A C atom (in C4H11O3Si; bonded to 3 H and C; one of 2 alike) of the adsorbed product of the step O-Si(OEt)3* + H2O → O-Si(OH)(OEt)2* + EtOH (earlier: Si(OEt)4 binds at O-H and loses OEt as EtOH) on (101)-oriented α-cristobalite SiO2 with a single-silanol surface concentration of 4.9 × 10¹⁴ cm⁻² (at a coverage of 0.61/nm²) was studied in r²SCAN on r²SCAN+rVV10 geometries (remark: the product may have lower forms), where its C Bader charge (ground state) equals 0.03 e, its Bader charge on core-ionised C, counting the hole's positive charge equals -1.12 e, its core-hole-induced increase in the adsorbate's Bader electron count (overestimates CT) equals 0.05 and its highest minus lowest initial-state C 1s core-level shift (CLS) among like atoms equals 0.08 eV.